Computed values

Within r²SCAN+U, tetragonal MgInVO4 (space group P4122, No. 91) (for T = 600 K) is found to have a lattice thermal conductivity (a) of 7.8 W/(m K), a lattice thermal conductivity (b) of 7.8 W/(m K) and a lattice thermal conductivity (c) of 8.3 W/(m K).

triclinic CrNbF6 (space group P-1, No. 2) (for T = 300 K) was studied in r²SCAN+U, where its lattice thermal conductivity equals 2.7 W/(m K), its isotopically pure lattice thermal conductivity equals 2.7 W/(m K), its lattice thermal conductivity in 100 nm grains equals 2.3 W/(m K), its lattice thermal diffusivity equals 1.1 mm²/s, its isochoric heat capacity equals 2.42 MJ/(m³ K) and its heat capacity weighted anharmonic linewidth percent of frequency equals 5.6.

Within r2SCAN, tetragonal cerium fluorosulfide (space group P4/nmm, No. 129) (for T = 300 K) is found to have a lattice thermal conductivity (a) of 4.9 W/(m K), a lattice thermal conductivity (b) of 4.9 W/(m K) and a lattice thermal conductivity (c) of 4.3 W/(m K).

FeOCl-type titanium nitride iodide (for T = 600 K) was studied in r²SCAN+rVV10, where its lattice thermal conductivity equals 4.6 W/(m K), its isotopically pure lattice thermal conductivity equals 4.6 W/(m K), its lattice thermal conductivity in 100 nm grains equals 3.6 W/(m K), its lattice thermal diffusivity equals 2.4 mm²/s, its isochoric heat capacity equals 1.88 MJ/(m³ K) and its heat capacity weighted anharmonic linewidth percent of frequency equals 4.6.